Relaxed structures from a DFT study of an ordered alloy with Cd on 1 of 8 Al sites in AlN (P63mc); wurtzite structure, neutral Al7CdN8 cell of symmetry P3m1, in shear on (10-10) along [-12-10]

They can include metastable forms, forms that only their symmetry keeps from distorting, and reference structures, such as a clean host or a free molecule. Many lattices were held, and may come from another functional.

The crystal with its guest (Al7CdN8, net moment 1 μB), relaxed in r2SCAN with the lattice free:
{"group": "P3m1", "cell": {"a": 6.314, "c": 5.102}, "sites": [["Al", "1a", 0, 0, 0.5044], ["Al", "3d", 0.008, 0.504, 0.501], ["Al", "3d", 0.1655, 0.331, 0.0006], ["Cd", "1c", "2/3", "1/3", 0.9983], ["N", "1a", 0, 0, 0.1253], ["N", "1c", "2/3", "1/3", 0.5637], ["N", "3d", 0.0398, 0.5199, 0.1349], ["N", "3d", 0.1655, 0.3311, 0.6276]]}
